First-principles data

Crystal & Space group & Case & Theory & Remark & Result \\
\hline
Cu & Fm-3m & Zn-O pair (Zn on Cu's site and interstitial O), 108-site supercell, 3.16 Å apart, sharing 3 host neighbours, O beside 6 Cu & DFT-r2SCAN & - & shortest O-Cu interatomic distance 1.96 Å \\
an adlayer of OH on Ni-terminated δ-Ni2Si(100) (axes b < a < c) & - & 1.05 nm² cell & r2SCAN+rVV10//rev-vdW-DF2 & not checked against measurements & integral formation energy per adsorbate at 1.0 nm⁻², H$_2$O(g)/H$_2$(g) references -0.80 eV; integral formation energy per adsorbate at 3.8 nm⁻², H$_2$O(g)/H$_2$(g) references -0.83 eV; integral formation energy per adsorbate at 5.7 nm⁻², H$_2$O(g)/H$_2$(g) references -0.70 eV \\
low-density non-crystalline InGaZnO$_4$ (mass density 4.75 g/cm³) & - & O atom (bonded to 1 In and 2 Ga at 1.84 to 2.14 Å), defect-free, quenched sample 5 & r2SCAN with semicore states & such values missed their lab check; a learned potential made the glass & ¹⁷O quadrupole coupling C_Q (eQV_zz/h) 2.85 MHz \\
interstitial O atom in the vicinity of the a-SiO$_2$/a-InGaZnO$_4$ interface & - & 0.4 Å into the amorphous InGaZnO4 from interface 2, bonded to 1 O + 1 Si at charge +1, bonded to 1 Si + 1 Zn at charge -2 & DFT-r2SCAN & one site in one model; one charge is only metastable; the glass itself may hold the carrier; the defect moves or rebonds away from this site; the same calculation in HSE06 missed its lab check & (+1/0) charge transition level above the VBM of amorphous InGaZnO$_4$ -0.10 eV \\